At the r2SCAN meta-GGA level, K3Tl3PtO8 (R-3m, no. 166) shows an E above hull of 0.0 meV atom⁻¹, a cohesive energy per atom of 3.61 eV/atom, a density of 7.21 g/cc and a formation energy with SOC of -1.118 eV/atom.